DFT results

Calculations on Mn9PtNi2 in P4/mmm with GGA-PBEsol (remark: not the ground state) yield a density of 10.02 g/cm³, a mean distance to the nearest neighbour of 2.470 Å, a lattice constant a of 3.552 Å, a lattice constant c of 10.60 Å and a mean distance from the Mn site to its first shell of neighbours of 2.566 Å.